Within LAK on r2SCAN geometries, an O atom (bonded to 1 Ga and 3 Zn; 2.63 Å from the defect) at an O vacancy holding one H (charge -1; as H on metal; the missing O was bonded to 2 Ga and 1 Zn; nearest metals Zn at 1.8 Å, Ga at 1.9 Å, Ga at 2.1 Å, Zn at 2.7 Å and Ga at 3.4 Å) in amorphous Ga-Zn oxide (Ga:Zn = 1:2) (remark: such values missed their lab check; a learned potential made the glass; metals trap two of the electrons, and in HSE06 such forms are almost never as stable as charge +1) is found to have a quadrupole coupling C_Q of ¹⁷O of -1.37 MHz.
An O atom (bonded to 2 In and 2 Zn; 3.32 Å from the defect) at an O vacancy (charge +2; the missing O was bonded to 1 In and 3 Zn; nearest metals Zn at 2.1 Å, Zn at 2.1 Å, In at 2.5 Å, Zn at 2.8 Å and In at 3.3 Å) in amorphous indium zinc oxide with an atomic In:Zn ratio of 1:3 was studied in r²SCAN (remark: such values missed their lab check; a learned potential made the glass), where its quadrupole coupling C_Q of ¹⁷O equals -2.56 MHz and its field-gradient asymmetry η equals 0.28.
Within r²SCAN, an O atom (bonded to 3 In; 3.09 Å from the defect) at an O vacancy (charge +2; the missing O was bonded to 1 In and 2 Ga; nearest metals Ga at 2.6 Å, In at 2.7 Å, In at 2.9 Å, Ga at 2.9 Å and Ga at 3.5 Å) in amorphous indium gallium oxide with an atomic In:Ga ratio of 2:1 (remark: such values missed their lab check; a learned potential made the glass; includes a lasting rearrangement of the glass) is found to have a quadrupole coupling C_Q of ¹⁷O of 5.06 MHz and a field-gradient asymmetry η of 0.42.
An O atom (bonded to 3 Ga; 3.06 Å from the defect) at an O vacancy holding one H (charge +1; as H on metal; the missing O was bonded to 2 Ga and 1 Zn; nearest metals Ga at 1.7 Å, Zn at 2.0 Å, Ga at 2.5 Å, Ga at 2.8 Å and Ga at 3.2 Å) in amorphous gallium zinc oxide with an atomic Ga:Zn ratio of 5:1 was studied in LAK on r2SCAN geometries (remark: such values missed their lab check; a learned potential made the glass), where its quadrupole coupling C_Q of ¹⁷O equals 4.78 MHz.
An O atom (bonded to 3 Ga; 3.88 Å from the defect) at interstitial H (charge -1; as H on metal; nearest metals Ga at 1.6 Å, Ga at 2.0 Å, Ga at 2.9 Å, Ga at 3.0 Å and In at 3.1 Å) in amorphous indium gallium oxide with an atomic In:Ga ratio of 1:2 was studied in HSE06 on r2SCAN geometries (remark: such values missed their lab check; a learned potential made the glass; usually not the lowest form at this charge), where its quadrupole coupling C_Q of ¹⁷O equals 6.68 MHz.
Within LAK on r2SCAN geometries, an O atom (bonded to 1 In and 2 Ga; 3.31 Å from the defect) at an O vacancy holding one H (charge +1; as H on metal; the missing O was bonded to 2 In, 1 Ga and 1 Zn; nearest metals Ga at 2.1 Å, In at 2.2 Å, Zn at 2.3 Å, In at 2.9 Å and Ga at 3.5 Å) in amorphous In-Ga-Zn oxide (In:Ga:Zn = 2:3:1) (remark: such values missed their lab check; a learned potential made the glass) is found to have a quadrupole coupling C_Q of ¹⁷O of 5.72 MHz.
An O atom (bonded to 2 In and 1 Ga at 1.80 to 2.11 Å) in amorphous phase of In-Ga-Zn-O with 1:2:1 cation stoichiometry (quenched sample no. 7, free of defects) was studied in LAK on r2SCAN geometries (remark: such values missed their lab check; a learned potential made the glass), where its quadrupole coupling C_Q of ¹⁷O equals 4.81 MHz.
Within r²SCAN, an O atom (bonded to 2 Ga and 2 Zn; to 2 Ga and 1 Zn without the defect; 3.75 Å from the defect) at interstitial H (charge -1; as H on metal; nearest metals Ga at 1.5 Å, Zn at 2.1 Å, Ga at 2.7 Å, Zn at 2.9 Å and Ga at 3.1 Å) in amorphous gallium zinc oxide with an atomic Ga:Zn ratio of 1:1 (remark: such values missed their lab check; a learned potential made the glass; usually not the lowest form at this charge; includes a lasting rearrangement of the glass) is found to have a quadrupole coupling C_Q of ¹⁷O of 3.03 MHz and a field-gradient asymmetry η of 0.24.